Computed values

| Formula | Case | Theory | Remark | Result |
|---|---|---|---|---|
| orthorhombic Pca2_1 HfO₂:Si with Si on 6.25% of cation sites and the dopants put into adjacent cation planes in turn, the planes normal to the polar phase's c axis | stress-free, Hf30Si2O64 cell | r²SCAN+rVV10 | - | ECN(Si) 5.0; mean bond length around Si 1.739 Å; ECN(Hf) 6.5; mean bond length around Hf 2.120 Å; ECN(O) 3.1; mean bond length around O 2.076 Å |
| non-polar orthorhombic (Pbcn) HfO2 with Si on 3.12% of the cation sites | stress-free, one quasi-random Hf31SiO64 cell | r²SCAN+rVV10 | - | ECN(Si) 5.8; mean bond length around Si 1.837 Å; ECN(Hf) 5.8; mean bond length around Hf 2.079 Å; ECN(O) 2.9; mean bond length around O 2.065 Å |
| Si-substituted Pca2₁ ZrO₂, 6.25% of cation sites | (111) film at +1% biaxial strain, one quasi-random Zr30Si2O64 cell | r²SCAN+rVV10 | the polar phase is strongly distorted | ECN(Si) 4.5; mean bond length around Si 1.718 Å; ECN(Zr) 6.4; mean bond length around Zr 2.134 Å; ECN(O) 3.0; mean bond length around O 2.083 Å |
| coherent rutile TiO₂/SiO₂ multilayer with periodic (100) stacking | 5 and 1 cation planes in turn, stress-free, space group P2/m | r²SCAN+rVV10 | not checked against measurements | effective co-ordination number of silicon 5.9; Δr_max(Si) from the ideal site 0.00 Å; Δr_max(O) from the ideal site 0.19 Å |
| monoclinic (P21/c) HfO₂ with Si on 12.5% of cation sites, the dopants filling adjacent cation planes in turn, normal to the polar phase's b axis | stress-free, Hf28Si4O64 cell | r²SCAN+rVV10 | the monoclinic phase is strongly distorted | ECN(Si) 4.4; mean bond length around Si 1.717 Å; ECN(Hf) 6.5; mean bond length around Hf 2.113 Å; ECN(O) 2.8; mean bond length around O 2.017 Å |
| monoclinic (P21/c) Hf₀.₅Zr₀.₅O₂ with Gd on 6.25% and Si on 3.12% of cation sites and compensating vacancies on 1.56% of O sites | stress-free, one quasi-random Zr15Hf14Gd2SiO63 cell | r²SCAN+rVV10 | - | ECN(Si) 3.9; mean bond length around Si 1.670 Å; ECN(O) 3.2; mean bond length around O 2.105 Å |
| monoclinic (P21/c) Hf0.5Zr0.5O2 with Si on 6.25% of the cation sites | clamped to the polar phase's (111) plane at -3% biaxial strain, in its own lowest orientation, one quasi-random Hf15Zr15Si2O64 cell | r²SCAN+rVV10 | the monoclinic phase is strongly distorted | ECN(Si) 4.9; mean bond length around Si 1.736 Å; ECN(Hf) 6.3; mean bond length around Hf 2.105 Å; ECN(Zr) 6.3; mean bond length around Zr 2.116 Å |
| tetragonal P42/nmc Hf₀.₅Zr₀.₅O₂ with Si substituting 3.12% of the cations | stress-free, one quasi-random Zr16Hf15SiO64 cell | r²SCAN+rVV10 | - | ECN(Si) 4.0; mean bond length around Si 1.676 Å; ECN(Hf) 6.5; mean bond length around Hf 2.131 Å; ECN(Zr) 6.6; mean bond length around Zr 2.149 Å |